{"formula": "ordered Sc0.5Ga0.5N", "sg": "C2", "xc": "PET-MAD-S 1.6 (machine-learned potential)", "mean atomic volume [Å^3/atom]": 10.4}